Calculated properties

Task: estimate the r²SCAN result for NaLiZnO2 (C2/m).
Answer: net spin moment 0.00 μ_B/atom

Task: estimate the r²SCAN result for ordered Hf0.5Zr1.5C (P-3m1).
Answer: elongation of the Wulff shape 1, flatness of the equilibrium crystal habit 1.37, Wulff area fraction of the main facet family 54 %, Wulff-shape surface energy Σγ_hkl A_hkl/ΣA_hkl 1.759 J/m2, formation energy at a particle size of 5 nm -0.443 eV atom⁻¹ and Wulff shape sphericity Ψ 0.88

Task: estimate the r²SCAN result for CsMg2P3O10 (Pbcn).
Answer: shear modulus of elasticity 23 GPa and modulus of elasticity 60 GPa

Task: estimate the an optimally tuned hybrid (PBE-based, with a spin-orbit correction) result for Mg2CdSeS2 (Cmc21).
Answer: calculated Eg^dir − Eg (optimally tuned hybrid) 0.00 eV

Task: estimate the G0W0 with spin-orbit coupling result for Pb2VO2(SeO3)2Cl (P21).
Answer: calculated band-gap energy 3.27 eV
Experiment gives Pb2VO2(SeO3)2Cl (monoclinic) a band gap of 2.41 eV.

Task: estimate the an optimally tuned hybrid (PBE-based) result for ordered CdSiAs0.5P1.5 (C2).
Answer: short-range HFX fraction αSR (tuned) 22.5 % and spread of the Wannier function used for tuning 3.23 Å²

Task: estimate the r²SCAN+rVV10 result for Rb3Pt4Tl4 (I-43m).
Answer: crystal density 10.26 g/cc, formation energy with respect to competing phases 6 meV per atom, cohesive energy of the solid 3.51 eV atom⁻¹ and DOS(EF) 0.38 per eV per atom

Q: What does LDA give for Au2HfIn (Fm-3m)?
A: The crystal density is 15.64 g/cc, the formation energy with respect to competing phases is 54 meV per atom and the DOS(EF) is 0.28 per eV per atom.

Task: estimate the a learned potential, Reuss's bound at 300 K, on a structure that the potential relaxed and DFT didn't result for Ni2GeO4 (Fd-3m).
Answer: Reuss bulk modulus at room temperature from a machine-learning interatomic potential 208.1 GPa
Measurements on it find a bulk modulus of 203 GPa.

Task: estimate the r²SCAN result for A15 Zr3Au.
Answer: elongation of the Wulff shape 1, flatness of the equilibrium crystal habit 1, Wulff-shape surface energy Σγ_hkl A_hkl/ΣA_hkl 1.861 J/m2, formation energy at a particle size of 5 nm -0.079 eV atom⁻¹ and Wulff shape sphericity Ψ 0.98

Q: What does r²SCAN give for B2 uranium antimonide?
A: The B0 is 82 GPa.
In experiments on USb (Pm-3m), the bulk modulus is 84 GPa (8-coordinate, high-pressure phase).

Q: What does the study of a defect (r²SCAN, along one configuration coordinate) give for Sn on the vanadium site (Sn_V) in Ba2V2O7 (barium pyrovanadate) (P-1)?
A: The full width at half maximum of the defect emission at room temperature is 0.54 eV and the defect electron-phonon coupling strength (Huang-Rhys S) is 18.5.

Task: estimate the r²SCAN+rVV10 result for the (10-11) surface of Cu2Cd3P10 (R3m) (remark: may be polar).
Answer: surface energy γ 0.87 J/m2

Task: estimate the r²SCAN result for MgSn(BO3)2 (R-3).
Answer: hydrogenic donor binding energy 225.4 meV, aB* of a hydrogen-like donor 4.2 Å and static permittivity εs in the screened Coulomb potential of a point charge 8.1

Task: estimate the r²SCAN+rVV10 result for W2CuAl5 (P4/mmm).
Answer: B0 171 GPa

Q: What does r²SCAN give for Mn4N3 (P4/mmm)?
A: The formation enthalpy is -0.57 eV atom⁻¹.

Task: estimate the HSE result for Cu2Ga2Te3S (C2).
Answer: valence-band Nv*K* at the HSE06 level 1.1, smallest principal hole effective mass (HSE06) 0.42 m0, largest principal hole effective mass (HSE06) 0.66 m0, min[E_VB1(k) − E_VB2(k)] for the top two valence bands near the VBM (HSE06) 0.02 eV, assured Nv*K* for holes (HSE06) 1.1 and assured DOS mass md* for holes from HSE06 0.54 m0

Q: What does r²SCAN give for the (011) face of Nb6Si5 (Ibam)?
A: The surface energy γ is 2.07 J/m2.

Q: What does HSE give for CuCd2InS4 (I-4)?
A: The calculated minimum direct band gap is 1.49 eV and the calculated Eg (with SOC) is 1.48 eV.

Q: What does r²SCAN give for Mn2Ge (P63/mmc)?
A: The formation enthalpy is -0.15 eV atom⁻¹.

Task: estimate the RPA, on RPBE's structures result for the (0001) surface of InHf3N2 (P63/mmc).
Answer: ΔE_ads of CO at the RPA level -3.18 eV

Task: estimate the r²SCAN+U result for Pb3Fe2Te2O12 (Cc).
Answer: formation enthalpy -1.44 eV atom⁻¹

Q: What does r²SCAN give for BaCuN (C2/c)?
A: The crystal density is 5.76 g/cc, the formation energy with respect to competing phases is -37 meV per atom and the cohesive energy of the solid is 4.06 eV atom⁻¹.

Task: estimate the r²SCAN+rVV10 result for In4GeBi4 (I4/m).
Answer: formation enthalpy 0.14 eV atom⁻¹

Task: estimate the r²SCAN+rVV10 result for the (101) surface of Ag2CdGeTe4 (I-4).
Answer: surface energy γ 0.38 J/m2

Task: estimate the HSE06+D3 result for γ-copper(I) bromide (F-43m).
Answer: calculated band-gap energy 2.22 eV
Measurements on CuBr (F-43m) find a band gap of 2.94 eV (cubic, 300 K, direct).

Task: estimate the r²SCAN result for La3Pt4Al4 (Immm).
Answer: shear modulus of elasticity 37 GPa and modulus of elasticity 100 GPa

Task: estimate the HSEsol result for BaAs2S4 (P21/c).
Answer: calculated minimum direct band gap 2.48 eV, calculated Eg (with SOC) 2.37 eV, crystal density 4.11 g/cc and formation energy with respect to competing phases 10 meV per atom

Q: What does r²SCAN give for the (411) face of Y4Ge3 (I-43d)?
A: The surface energy γ is 1.40 J/m2.

Q: What does r²SCAN+rVV10 give for Cu3NbTe2Se2 (Cmm2)?
A: The crystal density is 6.05 g/cc, the formation energy with respect to competing phases is 2 meV per atom and the cohesive energy of the solid is 4.15 eV atom⁻¹.

Task: estimate the HSE result for Ge4Te3S (Pmn21).
Answer: calculated minimum direct band gap 1.06 eV, calculated Eg (with SOC) 0.79 eV, crystal density 5.51 g/cc and formation energy with respect to competing phases 88 meV per atom

Task: estimate the r²SCAN+rVV10 result for CaY2Te4 (P2/m).
Answer: volume per atom 34.3 Å3/atom